Calculated properties

With r2SCAN+rVV10, we obtain for MoS2 [P63/mmc, no. 194] (2H, (10-10)[-12-10] shear, all other stress components relaxed) (remark: past the first instability in r2SCAN+rVV10) a length of the most stretched Mo–S bond at 17.5% shear strain of 2.472 Å, a length of the most stretched Mo–S bond at 21% shear strain of 2.483 Å and a length of the most stretched Mo–S bond at 24.5% shear strain of 2.492 Å.